Al1 In1 P1 Sb1 (Pmc2_1, no. 26), neutral antimony-on-indium antisite (Sb_In), 32-site supercell, all Δμ = 0 relative to the elemental phases by AM05 (remark: doubtful: it includes the strain energy of another functional's geometry) => formation energy E_f 1.4 eV
Ga1 Ir1 Sc1 (Pnma, no. 62), (001) face, slab thickness = 11.2 Å by HSE => density of states within about 0.2 eV of the Fermi energy 0.399 states/eV per atom
ordered ScTe0.5S0.5 (R3m, no. 160) by HSE (remark: doubtful: the average over energy may be far from the value at the Fermi level itself, and can even change the other way) => density of states within about 0.4 eV of the Fermi energy 0.278 states/eV per atom
Fe4 Hf1 Mo1 (F-43m, no. 216), neutral molybdenum vacancy (V_Mo), 24 atoms/cell by MS0 (remark: doubtful) => density of states within about 0.4 eV of the Fermi energy 0.841 states/eV per atom, spin polarization near EF -2.72 %, net spin magnetization integrated over the cell 24.57 μB, largest local magnetic moment (spin contribution) 1.833 μB
Co1 Mg1 O3 (R-3, no. 148), (0001) face, slab thickness = 9.0 Å by HISS => calculated Eg 3.6 eV
Al4 Co1 Ir1 Ni2 (R-3m, no. 166) by HSE => density of states within about 0.4 eV of the Fermi energy 0.176 states/eV per atom, spin polarization near EF 38.37 %, largest local magnetic moment (spin contribution) 1.548 μB
La2 P4 Pt3 Ru1 (P-4m2, no. 115), neutral lanthanum vacancy (V_La), 30 atoms/cell by r²SCAN => density of states within about 0.4 eV of the Fermi energy 0.510 states/eV per atom
Al1 La2 Pd6, slab model of the (10-10) surface, around 10 Å in thickness, indices relative to the ordered structure's axes by mBEEF => calculated Eg 0.0 eV
θ-tantalum(III) nitride (P-6m2, no. 187) by rev-vdW-DF2 => density of states within about 0.4 eV of the Fermi energy 0.058 states/eV per atom
Pd2 Si1 Y1 (P6_3/mmc, no. 194) by AM05 (remark: doubtful: it includes the strain energy of another functional's geometry) => ΔHf -0.9 eV atom⁻¹
Bi1 Ca1 Cu1 (P31m, no. 157), neutral calcium vacancy (V_Ca), 27-site supercell, all Δμ = 0 relative to the elemental phases by rev-vdW-DF2 (remark: doubtful: it includes the strain energy of another functional's geometry) => formation energy E_f 1.9 eV
ditantalum silicide (I4/mcm, no. 140), ruthenium substitutional on tantalum (Ru_Ta), 1-in-16 replacement by GGA-PBEsol => density of states within about 0.4 eV of the Fermi energy 0.597 states/eV per atom
Bi1 La1 Y1 (I4/mmm, no. 139) by r²SCAN => ΔHf -0.8 eV atom⁻¹
Al4 Ni1 Pt1 Ru2 (P4mm, no. 99), (110) face, slab thickness = 8.5 Å by MACE-MPA-0 (machine-learned potential) => surface formation energy 1.8 J/m²
Cs2 O13 V5 (I4mm, no. 107), neutral oxygen vacancy (Vac_O) (site 4 of 4), 40 atoms/cell by r²SCAN => net spin magnetization integrated over the cell 2 μB, largest local magnetic moment (spin contribution) 0.634 μB
MnNi2 (I41/amd), (101) surface, 10.4 Å film by GGA-PBEsol => calculated Eg 0.0 eV
N1 Pt1 Rh1 Sr2 (P4/mmm, no. 123) by MS-PBEl => density of states within about 0.4 eV of the Fermi energy 0.387 states/eV per atom
L12 Ni3Fe by HSE => density of states within about 0.4 eV of the Fermi energy 0.262 states/eV per atom, spin polarization near EF -13.36 %, largest local magnetic moment (spin contribution) 3.524 μB [measured: ordered moment 3 μB (for Fe, ordered alloy, approximate value, neutron scattering)]
Sn9 Sr1 Y2 (P4/mmm, no. 123), neutral tin vacancy (V_Sn) (site 4 of 4), 24-site supercell, all Δμ = 0 relative to the elemental phases by HSE (remark: doubtful: it includes the strain energy of another functional's geometry) => formation energy E_f 0.6 eV
La2Pt4AlGe3 (P-4m2), neutral La vacancy, 30-atom cell by GGA-PBEsol => density of states within about 0.4 eV of the Fermi energy 0.552 states/eV per atom
CaLaCuSe2Te (Cmcm), Mg substituting for Cu, 1 in 6 by LDA (remark: doubtful: it includes the strain energy of another functional's geometry) => substitutional energy -0.2 eV
potassium trichloride (P-1, no. 2), (001) face, slab thickness = 7.6 Å by mTASK => E_vac − E_CBM 3.8 eV
Au1 Mg6 Zn1 (I4/mmm, no. 139) by MACE-MPA-0 (machine-learned potential) => ΔHf -0.2 eV atom⁻¹
RaMnSbF (P4/nmm) by SOGGA (remark: not the ground state) => density of states within about 0.2 eV of the Fermi energy 0.544 states/eV per atom, spin polarization near EF -5.79 %, largest local magnetic moment (spin contribution) 3.542 μB